Simulation summary

CaZrGeO5 [P-1] by PBE0 => calculated least direct gap 6.44 eV, density 4.42 g/cm³, energy above competing phases 4 meV/atom
In2HfS3 (indium hafnium sulfide) [P2_1/m] by r2SCAN+rVV10 => formation energy -1.11 eV per atom
Sr-Pd-In compound SrPdIn2 [Cmcm] by r2SCAN => magnetic moment 0.00 μB per atom
Zn5SeS4 [I-4m2] by r2SCAN+rVV10 => volume 20.0 Å³ per atom
AgPS [Pbcn] by r2SCAN => volume 20.8 Å³ per atom
GeNb2Te4 [P21/c] by r2SCAN+D4 => density 6.82 g/cm³, energy above competing phases -26 meV/atom
CaTi2SnO6 [Amm2] by r2SCAN => volume 12.8 Å³ per atom
Sc17Ir6SbO36 [P1] by r2SCANh => formation energy -2.95 eV per atom
Ge3Sb4O12 [I-43d] by r2SCAN => bulk modulus 36 GPa
SrGe4O9 [P321], N(i) defect by r2SCAN (remark: with one O atom pushed out of its site, with the framework broken) => binding energy of one added N atom -3.21 eV
BaCa2Sn2O7 (barium calcium tin oxide) [Cmc2_1] by r2SCAN => shear modulus 71 GPa, Young's modulus 181 GPa
eta2-CuAl by r2SCANh => formation energy -0.25 eV per atom; vs observed: formation enthalpy = -9.8 kcal/mol (298 K)
ZrFe3Ge2 (zirconium iron germanide) [Pnma] by r2SCAN => mean energy of a set of vacancies 1.02 eV
In3GaO6 (indium gallium oxide) [R-3] by derived from HSE06, and from the study of doping limits (r2SCAN, against HSE06's band edges) => span between the two doping limits 3.66 eV
Cd31Be8RhTe40 (cadmium beryllium rhodium telluride) [P1] by r2SCAN+rVV10 => density 5.78 g/cm³, energy above competing phases 37 meV/atom, cohesive energy 2.70 eV/atom, states at Fermi level 0.00 per eV per atom
KZnScTe3 [Cmcm], (010) surface by r2SCAN+rVV10 => surface energy 0.31 J/m²
GdAuIn [P-62m] by r2SCAN => magnetic moment 0.00 μB per atom
CsLaCdS3 (cesium lanthanum cadmium sulfide) [Cmcm] by HSE06 => calculated band gap 3.61 eV
Ca6MgAg2 [Immm] by r2SCAN => bulk modulus 26 GPa
BaCa3Ti4O12 (barium calcium titanium oxide) [I4mm] by r2SCAN+rVV10 => volume 11.9 Å³ per atom
Al4TiO8 [C2/m], start: r²SCAN by G0W0@r2SCAN => least direct gap by G0W0 from r2SCAN 5.20 eV, excess of the least direct gap over the band gap by G0W0 from r2SCAN 0.01 eV
MgCdTeS [R3m] by HSE06 => calculated band gap 1.61 eV
Nb2MoO6 [P21/c] by r2SCAN+rVV10 => density 6.11 g/cm³, energy above competing phases 34 meV/atom, cohesive energy 6.68 eV/atom, states at Fermi level 0.07 per eV per atom
wurtsalt ZnZrN2 [P3m1] by r2SCAN+rVV10 => volume 12.2 Å³ per atom